Simulation summary

Compound & Symmetry & Case & Method & Remark & Result \\
\hline
InRuZr₂ & P4/mmm, no. 123 & at 16 GPa & r2SCAN & - & lowest Γ-point phonon frequency excluding acoustic modes (imaginary reported as negative) 104.7 1/cm \\
Fr2Ag3Cl5 & C2/m & - & r2SCAN & without LO-TO splitting & highest Γ-point phonon frequency 211 1/cm \\
ZnAg₂Sc₃ & P4/mmm, no. 123 & - & vdW-DF-cx & doubtful: it includes the strain energy of another functional's geometry & ΔHf -0.34 eV/atom \\
Sr2PbO4-type SnCd₂O₄ & - & - & r2SCAN+rVV10 & - & calculated energy gap 1.12 eV \\
Sc₂Sr₃O₅S & P4/mmm, no. 123 & +0.75% biaxial strain in the (001) plane & M08-HX & - & calculated energy gap 6.85 eV \\
LuInS2 & R3m & on the lattice of LuInSe2 & r2SCAN+rVV10+SOC & - & calculated minimum direct energy gap 2.433 eV \\
In₂Mg₂O₅ & R3m, no. 160 & +1.5% uniaxial strain along [0001] & PBEsol & - & static dielectric constant ε0 14.9 \\
AgCuB₂S₂Se₂ & C2, no. 5 & -0.8% biaxial strain in the (010) plane & r2SCAN & - & lowest Γ-point phonon frequency excluding acoustic modes (imaginary reported as negative) 43.01 1/cm; mean electronic dielectric constant ε∞ 8.095; directionally averaged long-wavelength refractive index 2.845 \\
Tl₂CaI₄ & C2/m, no. 12 & at 1 GPa & LDA & - & average volume per atom 35.1 Å³ per atom \\
SnPb₂CdTe₄ & P2/m, no. 10 & - & r2SCAN & - & average volume per atom 32.4 Å³ per atom \\
Ga₂In₄As₃Sb₃ & P3m1, no. 156 & -0.5% uniaxial strain along [1-100] & r2SCAN & without LO-TO splitting & highest Γ-point phonon frequency 246 1/cm \\
Ga₂InN₂Sb & P1, no. 1 & - & optB86b-vdW & - & mean density of states in a window of roughly ±0.4 eV centred on EF 0.191 states/eV per atom \\